Calculated properties

At the r²SCAN+D3(BJ) level, a two-dimensional structure of TaSn3Se8 (space group C2/m, No. 12) (1-layer) shows a heat of formation of -0.44 eV/atom. At the HSE level, a vanadium atom occupying a Ti lattice site (site 1 of 2) in ordered Hf0.25Ti0.75O2 (space group C222, No. 21) (1-in-9 replacement) (remark: doubtful) shows a computed maximum gap around the Fermi energy of 2.765 eV. At the GGA-PBEsol level, the point defect H_i^{0} in anatase (titanium dioxide) (30-atom simulation cell, O-rich chemical potentials) shows a formation energy of 0.29 eV. At the r²SCAN+rVV10 level, a two-dimensional structure of ZnGeCl6 (space group C2, No. 5) (number of layers: 2) shows a computed band-gap energy of 3.02 eV. At the GGA-PBEsol level, Pt3NiGeSi3 (space group Pm, No. 6) shows a DOS near E_F (about ±0.4 eV) of 0.275 states/eV per atom. At the GGA-PBE level, the (11-20) surface of In3Ga2P4As (space group R3m) (6.2 Å film) shows a surface energy σ of 0.57 J/m^2. At the HSE06@PBE level, the (001) face of molybdomenite (lead selenite) (19.2 Å slab) (remark: doubtful: the cells may differ in a second way, such as a distortion that only some of them made, so their differences needn't come from the stated change) shows a computed band-gap energy of 4.29 eV. As measured, bulk PbSeO3 (P21/m) has a band gap of 3.17 eV. According to GGA-PBE, the point defect Li_Sn^{0} in LiRuSn4 (space group I4/mcm, No. 140) (24 atoms per supercell) has a DOS near E_F (about ±0.4 eV) of 0.438 states/eV per atom. According to HSE06@PBE, the (11-20) surface of In2AlSb3 (space group P3m1) (4.5 Å film) has an electron affinity (EA) of 3.47 eV. At the LDA level, a neutral Al interstitial in InGaAlP3 (space group P3m1) (24-atom cell, from the pure elements) (remark: doubtful: it includes the strain energy of another functional's geometry) shows a formation energy of 2.71 eV. At the GGA-PBEsol level, Zr substituting for Y in YAlO3 (space group Imma) (1 in 8) shows a substitution energy of 2.97 eV. At the LDA level, 4H-silicon carbide (10-10) (10.7 Å thick hydrogen-passivated film) shows an electron affinity (EA) of 2.60 eV. According to PBE0@PBE, the (110) surface of SiO2 (space group I-4) (18.8 Å film) has a computed band-gap energy of 6.42 eV. In the lab, bulk SiO2 (amorphous, fused silica) shows a band gap of 9.0 eV (298 K). According to r²SCAN+rVV10, Fe2Co2PdPtMnNi (space group R3m, No. 160) (remark: doubtful: it includes the strain energy of another functional's geometry) has a heat of formation of -0.03 eV/atom. At the LDA level, the point defect H_i^{0} in ordered Si0.5Ge0.25Sn0.25 (space group P3m1, No. 156) (32-atom simulation cell, with respect to the elemental phases) shows a formation energy of 0.70 eV. At the GGA-PBE level, ordered Sn0.25Si0.75 (010) (space group Fmm2, No. 42) (14.4 Å thick hydrogen-passivated film) (remark: doubtful: it includes the strain energy of another functional's geometry) shows an E_surf with the bulk solid and H2 molecules as reference states of 0.281 J/m^2. According to rSCAN, Mn2SnMoO7 (space group Cm) has a largest local spin magnetic moment μ_spin of 4.360 μB. According to GGA-PBEsol, MgZnSnSiO6 (space group R3) has a harmonic average of the effective mass of holes over crystal directions of 2.872 m₀ and an alloy formation enthalpy from the R3 parent compounds Zn2SnSiO6 and Mg2SnSiO6 of -5.339 meV atom⁻¹. According to SevenNet-0 (machine-learned potential), TiGeSb (100) (space group P4/nmm, No. 129) (3.7 Å slab) has a surface energy σ of 0.84 J/m^2. At the r²SCAN level, the point defect As_P (6-fold site) in TiCrP (space group P-62m, No. 189) (doped with 11.1% arsenic) shows a unit cell dimension a of 6.394 Å, a c lattice constant of 3.259 Å, a mean dopant–neighbour distance over the 6 closest atoms of 2.370 Å and a per-atom volume change ΔV/V_0 of 1.315 %. According to GGA-PBE, the (10-10) surface of AuCuSb2 (space group P-3m1) (14.9 Å film) has a computed band-gap energy of 0.00 eV. According to GGA-PBEsol, a thin (001)-oriented layer of CoPt (thickness ≈ 9 Å, indexed as {311} in the underlying cubic cell) has a DOS near E_F (about ±0.2 eV) of 1.244 states/eV per atom, a spin polarisation of the electronic states near the Fermi level of -69.69 % and a largest local spin magnetic moment μ_spin of 1.946 μB. According to revPBE, Si substituting for Al in AlTaO4 (space group I41md) (1 in 6) (remark: doubtful) has a net spin magnetic moment per cell of 0.111 μB and a largest local spin magnetic moment μ_spin of 0.067 μB. According to HSE, a two-dimensional structure of GeBi2Te4 (space group R-3m, No. 166) (1-layer) has a computed band-gap energy of 1.40 eV. As measured, bulk GeBi2Te4 (R-3m) has a band gap of 0.18 eV.